Calculated properties

interstitial F at the coincidence interface of Si-terminated NiSi2(111) with Ta-terminated WC-type TaN(0001), one solute atom per 0.88 nm², matched at 7:12 surface cells, rotated by 10.9°, TaN strained by -1% and -1%
functional: PBEsol
remark: not checked against measurements; an idealized interface, with no sites tried inside the TaN
minimum segregation energy over all sites, referenced to an interstitial site in bulk NiSi$_{2}$ (negative = attractive): -1.49 eV

interstitial H atom at the commensurate interface between the Si-terminated (111) surfaces of NiSi$_{2}$ and 3C-SiC, most stable interstitial site that displaces no host atom, one solute atom per 1.13 nm², matched at 9:13 surface cells, rotated by 13.9°, SiC strained by 2.9% and 2.9%
functional: r2SCAN
remark: not checked against measurements; an idealized interface, with no sites tried inside the SiC
E$_{seg}$ relative to a bulk NiSi$_{2}$ interstitial site (negative = bound): -1.31 eV